First-principles data

Q: What does ωB97M-V/SMD//B3LYP-D4 give for the first intermediate in the aqueous cleavage of the Si-N bond of SiF2-NH in the ring SiF2NH(SiH2NH)3 (a cluster model of silicon nitride) by H3PO4 (3 further explicit waters, etchant at 1 mol/L, associative path; at this point: adduct)?
A: The WBI of the Si–N bond to the leaving group is 0.81, the IAO-derived charge of the silicon center is 1.90 e, the leaving-nitrogen IAO charge is -1.18 e and the Wiberg bond order of the new Si–O bond is 0.50.

Task: estimate the ωB97M-V/SMD//B3LYP-D4 result for the intermediate in the aqueous cleavage of the Si-N bond of Si(OH)3-NHSiH3 (a cluster model of silicon nitride) by water (1 further explicit water, in pure water, associative path; at this point: adduct).
Answer: WBI of the Si–N bond to the leaving group 0.38, IAO-derived charge of the silicon center 1.86 e and leaving-nitrogen IAO charge -0.94 e

Task: estimate the ωB97M-V/SMD//B3LYP-D4 result for the third intermediate in the aqueous cleavage of the Si-N bond of Si(NH2)F2-N(SiH3)2 (a cluster model of silicon nitride) by HF2⁻ with NH4⁺ (3 further explicit waters, etchant at 1 mol/L, its parts already together, associative path; at this point: adduct).
Answer: WBI of the Si–N bond to the leaving group 0.60, IAO-derived charge of the silicon center 1.91 e and leaving-nitrogen IAO charge -1.33 e

Q: What does ωB97M-V/SMD//B3LYP-D4 give for the SiF₃-NHSiH₃ cluster model of silicon nitride at the third transition state of Si–N cleavage by H₃PO₄(aq) (4 further explicit waters, etchant at 1 mol/L, associative path; at this point: Si-O forms)?
A: The WBI of the Si–N bond to the leaving group is 0.48, the IAO-derived charge of the silicon center is 2.00 e, the leaving-nitrogen IAO charge is -0.95 e and the Wiberg bond index of the forming Si–O bond is 0.07.

Q: What does ωB97M-V/SMD//B3LYP-D4 give for the first transition state in the aqueous cleavage of the Si-N bond of SiF2-NH in the ring SiF2NH(SiH2NH) (a cluster model of silicon nitride) by F⁻ (3 further explicit waters, etchant at 1 mol/L, associative path; at this point: Si-F forms)?
A: The WBI of the Si–N bond to the leaving group is 0.79, the IAO-derived charge of the silicon center is 1.93 e, the leaving-nitrogen IAO charge is -1.22 e and the Wiberg bond index of the forming Si–F bond is 0.05.

Q: What does ωB97M-V/SMD//B3LYP-D4 give for the second transition state in the aqueous cleavage of the Si-N bond of Si(NH2)(OH)2-N(SiH3)2 (a cluster model of silicon nitride) by two HF (3 further explicit waters, etchant at 1 mol/L, its parts already together, associative path; at this point: Si-F forms and H transfer)?
A: The WBI of the Si–N bond to the leaving group is 0.63, the IAO-derived charge of the silicon center is 1.84 e, the leaving-nitrogen IAO charge is -1.34 e and the Wiberg bond index of the forming Si–F bond is 0.20.

Task: estimate the ωB97M-V/SMD//B3LYP-D4 result for the second transition state in the aqueous cleavage of the Si-N bond of Si(OH)3-NHSi(OH)3 (a cluster model of silicon nitride) by F⁻ with NH4⁺ (3 further explicit waters, etchant at 1 mol/L, its parts already together, associative path; at this point: H transfer).
Answer: WBI of the Si–N bond to the leaving group 0.51, IAO-derived charge of the silicon center 1.88 e and leaving-nitrogen IAO charge -1.09 e

Q: What does ωB97M-V/SMD//B3LYP-D4 give for the third intermediate in the aqueous cleavage of the Si-N bond of SiF3-NHSiH3 (a cluster model of silicon nitride) by water (4 further explicit waters, in pure water, associative path; at this point: adduct)?
A: The WBI of the Si–N bond to the leaving group is 0.43, the IAO-derived charge of the silicon center is 2.00 e, the leaving-nitrogen IAO charge is -0.95 e and the Wiberg bond order of the new Si–O bond is 0.75.

Task: estimate the ωB97M-V/SMD//B3LYP-D4 result for the second intermediate in the aqueous cleavage of the Si-N bond of Si(NH2)2-NH in the ring Si(NH2)2NH(SiH2NH)3 (a cluster model of silicon nitride) by HF2⁻ (3 further explicit waters, etchant at 1 mol/L, associative path; at this point: adduct).
Answer: WBI of the Si–N bond to the leaving group 0.37, IAO-derived charge of the silicon center 1.76 e, leaving-nitrogen IAO charge -0.96 e and Wiberg bond order of the new Si–F bond 0.48

Task: estimate the ωB97M-V/SMD//B3LYP-D4 result for the third intermediate along the aqueous OH⁻ etching pathway of SiCN, modeled as Si-N bond cleavage in the SiF₃-N(CH₃)SiH₃ cluster (3 further explicit waters, etchant at 1 mol/L, associative path; at this point: adduct).
Answer: WBI of the Si–N bond to the leaving group 0.36, IAO-derived charge of the silicon center 1.95 e, leaving-nitrogen IAO charge -0.80 e and Wiberg bond order of the new Si–O bond 0.91

Q: What does ωB97M-V/SMD//B3LYP-D4 give for Int-2 in the breaking of the silicon–nitrogen bond of Si(NH₂)₂(OH)–NHSiH₃ (cluster model for silicon nitride) by aqueous F⁻ (6 further explicit waters, etchant at 1 mol/L, associative path; at this point: adduct)?
A: The WBI of the Si–N bond to the leaving group is 0.35, the IAO-derived charge of the silicon center is 1.80 e, the leaving-nitrogen IAO charge is -0.94 e and the Wiberg bond order of the new Si–F bond is 0.51.

Task: estimate the ωB97M-V/SMD//B3LYP-D4 result for the second transition state in the aqueous cleavage of the Si-N bond of Si(OH)2F-NHSiH3 (a cluster model of silicon nitride) by HO2⁻ (keeping its O-O bond) (3 further explicit waters, etchant at 1 mol/L, associative path; at this point: H transfer).
Answer: WBI of the Si–N bond to the leaving group 0.51, IAO-derived charge of the silicon center 1.87 e and leaving-nitrogen IAO charge -1.08 e

Q: What does ωB97M-V/SMD//B3LYP-D4 give for the first transition state for breaking the Si-N bond between SiF₃ and NHSiH₃ in a SiN cluster model by F⁻ in aqueous solution (4 further explicit waters, etchant at 1 mol/L, associative path; at this point: Si-F forms)?
A: The WBI of the Si–N bond to the leaving group is 0.87, the IAO-derived charge of the silicon center is 2.07 e and the leaving-nitrogen IAO charge is -1.22 e.

Task: estimate the ωB97M-V/SMD//B3LYP-D4 result for the fifth intermediate in the aqueous cleavage of the Si-N bond of Si(NHSiH3)(NH2)2-NHSiH3 (a cluster model of silicon nitride) by water (3 further explicit waters, in pure water, associative path; at this point: adduct).
Answer: WBI of the Si–N bond to the leaving group 0.34, IAO-derived charge of the silicon center 1.72 e, leaving-nitrogen IAO charge -0.94 e and Wiberg bond order of the new Si–O bond 0.88

Task: estimate the ωB97M-V/SMD//B3LYP-D4 result for the second intermediate in the aqueous cleavage of the Si-N bond of Si(NHSiH3)2(NH2)-NHSiH3 (a cluster model of silicon nitride) by HF2⁻ with NH4⁺ (3 further explicit waters, etchant at 1 mol/L, its parts already together, associative path; at this point: adduct).
Answer: WBI of the Si–N bond to the leaving group 0.56, IAO-derived charge of the silicon center 1.75 e, leaving-nitrogen IAO charge -0.99 e and Wiberg bond order of the new Si–F bond 0.45

Q: What does ωB97M-V/SMD//B3LYP-D4 give for the second intermediate in the aqueous cleavage of the Si-N bond of Si(CH₃)(OH)₂-NHSiH₃ (a cluster model of SiCN) by water (helped by NH₃) (3 further explicit waters, etchant at 1 mol/L, associative path; at this point: adduct)?
A: The WBI of the Si–N bond to the leaving group is 0.30, the IAO-derived charge of the silicon center is 1.75 e and the leaving-nitrogen IAO charge is -0.95 e.

Q: What does ωB97M-V/SMD//B3LYP-D4 give for the second transition state in the aqueous cleavage of the Si-N bond of Si(NH2)(OH)2-N(SiH3)2 (a cluster model of silicon nitride) by F⁻ with NH4⁺ (3 further explicit waters, etchant at 1 mol/L, its parts already together, associative path; at this point: Si-O forms and H transfer)?
A: The WBI of the Si–N bond to the leaving group is 0.66, the IAO-derived charge of the silicon center is 1.84 e, the leaving-nitrogen IAO charge is -1.31 e and the Wiberg bond index of the forming Si–O bond is 0.09.

Q: What does ωB97M-V/SMD//B3LYP-D4 give for the third transition state in the aqueous cleavage of the Si-N bond of Si(NHSiH3)(NH2)2-NHSiH3 (a cluster model of silicon nitride) by OH⁻ with N(CH3)4⁺ (3 further explicit waters, etchant at 1 mol/L, its parts already together, associative path; at this point: Si-N breaks)?
A: The WBI of the Si–N bond to the leaving group is 0.21, the IAO-derived charge of the silicon center is 1.74 e and the leaving-nitrogen IAO charge is -0.98 e.

Q: What does ωB97M-V/SMD//B3LYP-D4 give for the second intermediate in the aqueous cleavage of the Si-N bond of Si(NHSiH3)2(OH)-NHSiH3 (a cluster model of silicon nitride) by HF with HCl (3 further explicit waters, etchant at 1 mol/L, its parts already together, associative path; at this point: adduct)?
A: The WBI of the Si–N bond to the leaving group is 0.42.